Calculated properties

| crystal | space group | system | method | remark | result |
|---|---|---|---|---|---|
| amorphous In-Ga-Zn oxide (In:Ga:Zn = 2:3:1) | - | In atom (with a share of the trapped electrons; neighbours O at 2.14, 2.16, 2.17 and 2.28 Å; nearest metal In at 2.95 Å; 1.53 Å from the defect) at an O vacancy holding one H (charge -1; as H on metal; the missing O was bonded to 2 In, 1 Ga and 1 Zn; nearest metals In at 1.5 Å, In at 1.8 Å, In at 2.6 Å, In at 2.8 Å and Ga at 3.4 Å) | r2SCAN ΔSCF | not checked against measurements; a learned potential made the glass; metals trap two of the electrons, and in HSE06 such forms are almost never as stable as charge +1; without the cell's charged background, about 0.2 eV higher per unit of positive charge | core-level In 3d binding-energy shift (relative to its element's mean in the defect-free film) -0.29 eV |
| the gas-phase dissociative electron attachment e⁻ + GaMe(NMe3) → Ga(NMe3) + CH3⁻ | - | - | r2SCAN-D4//ωB97X-D3(BJ) | not checked against measurements | thermochemical threshold energy at 0 K 2.55 eV |
| dissociation of an isolated VI$_{3}$ molecule into VI$_{2}$ and I⁻ upon capture of a free electron | - | - | PBE0-D3(BJ)//ωB97X-D3(BJ) | not checked against measurements | thermochemical threshold energy at 0 K -0.86 eV |
| otherwise H-saturated Si(110) surface | - | loss peak (mostly the umbrella of CH3 bonded to Si) in the infrared difference spectrum (after less before, reacting groups only, field normal to the surface, 20 cm-1 line width) of the step SiH2CH3* → SiH* + CH4(g) (at two bonded surface atoms (Si-SiH2CH3 and Si-H)), cell covering 1.3 square nanometres | r2SCAN+rVV10 | not checked against measurements; this method's intensities are noisy on Si and Ge, and weak ones by twofold or more; the product may have lower forms | infrared intensity lost (per cell, as that of one line of the same height) 2.1 km/mol |
| outward diffusion of H at the ferromagnetic Ni(111) surface | - | 2.1 × 10¹⁴ H atoms/cm², migration from the most favorable site 2.15–4.3 Å deep to the most favorable one no deeper than 2.15 Å | RPBE on rescaled rev-vdW-DF2 geometries | - | overall barrier (without zero-point energy) 0.44 eV |
| vacuum-separated Hf$_{0.5}$Zr$_{0.5}$O$_{2}$ (112) slab containing 8 cation planes and constructed from the tetragonal structure (space group P42/nmc) | - | indices based on a 3.6 × 3.6 × 5.2 Å unit cell, alternating Hf/Zr layers, 1 extra O (peroxo) per 37 Å² on each side | HSE06 on r2SCAN+rVV10 geometries | not checked against measurements | surface energy (mean of both faces, relative to the crystal and free O2 at 0 K) 1.43 J/m2; energy relative to the bulk monoclinic (P21/c) phase and free O2 at 0 K 532.4 meV per cation; energy of the crystal that it was cut from relative to the bulk monoclinic (P21/c) phase 124.8 meV per cation; magnitude of the difference between its faces' vacuum levels 0.00 eV |
| hydroxylated α-cristobalite SiO$_{2}$(101) with 4.9 single silanols per nm² | - | reaction O-HfCl3* + H2 → O-HfHCl2* + HCl (co-reactant's ligand exchange; following O-H* + HfCl4 → O-HfCl3* + HCl; the grafted Hf is bonded to one O and one OH of the surface), cell cross-section 1.63 nm² parallel to the surface | ωB97M-V//r2SCAN+rVV10 | not checked against measurements | adsorption energy before reaction (negative if bound) -0.09 eV; reaction energy (from the separated reactants to the separated products) 1.87 eV; reaction energy (from the separated reactants to the adsorbed products, before desorption) 1.62 eV; desorption energy of the gaseous product 0.24 eV |
| single Bi atom adsorbed on Cu(111) | - | - | transition-state theory on PBEsol with r2SCAN+rVV10's prefactor | the same calculation in r2SCAN+rVV10 missed its lab check on barriers; only a scale, as the barrier is under 3 kT | rate per path of hopping in the easiest direction (25 °C) 2.8e+11 s⁻¹; rate per path of hopping in the easiest direction (100 °C) 3.6e+11 s⁻¹; rate per path of hopping in the easiest direction (250 °C) 4.8e+11 s⁻¹; rate per path of hopping in the easiest direction (400 °C) 5.7e+11 s⁻¹ |
| CH$_{3}$OH* + I* → CH$_{3}$O* + HI* step on the (110) surface of Mo | - | - | r2SCAN+rVV10//rev-vdW-DF2 | not checked against measurements | reaction energy (each species adsorbed separately) 0.97 eV |
| Pt | Fm-3m | interstitial H, most stable site, H taken from H2 gas | RPBE on rescaled r2SCAN geometries | run without spin, though r2SCAN would give the crystal moments | solution energy (without zero-point energy) 0.63 eV; solution energy (with zero-point energy from r2SCAN) 0.68 eV |
| bare TiN(100) | - | reaction Mo(PhEt)2 → Mo(PhEt)* + PhEt* (Mo(PhEt)2 = bis(ethylbenzene)molybdenum) at a full inhibitor layer of acetic acid (bound by AcOH → C2H3O2* + ½ H2; 5.6 per nm²), 1.78 nm² cell, gas at 10 Pa | transition-state theory on optB88-vdW//r2SCAN+rVV10 | not checked against measurements; from a constrained structure, not a true saddle; its electronic state is in doubt; the final products' energy is unknown; with estimated vibrations | log10 of the net rate per site in s⁻¹, ignoring competing reactions (150 °C) -74.8; log10 of the net rate per site in s⁻¹, ignoring competing reactions (250 °C) -60.8; log10 of the net rate per site in s⁻¹, ignoring competing reactions (350 °C) -51.3 |
| gaseous CuCl(NH3) | - | name: amminechlorocopper | ωB97M-V//ωB97X-D3(BJ) | - | Cu 4s share of the extra electron's orbital in the relaxed anion 17 %; H 1s share of the extra electron's orbital in the relaxed anion 13 %; N 2s share of the extra electron's orbital in the relaxed anion 8 %; share of the extra electron's orbital in the relaxed anion that lies outside the free atoms' occupied shells 57 %; root-mean-square radius of the extra electron's orbital in the relaxed anion 3.6 Å |